{"formula": "InGaZnO4 (amorphous, quench rate = 270 K/ps)", "case": "Zn atom (bonded to 3 O; 2.96 Å from the defect) at interstitial H (charge -1; as a hydroxyl; nearest metals Ga at 2.5 Å, In at 2.7 Å, Zn at 3.0 Å, In at 3.4 Å and In at 3.5 Å)", "xc": "LAK on r2SCAN geometries", "remark": "such values missed their lab check; a learned potential made the glass; it may ionize in a larger cell; metals trap two of the electrons, and in HSE06 such forms are almost never as stable as charge +1", "⁶⁷Zn NMR quadrupolar coupling parameter C_Q [MHz]": 50.6}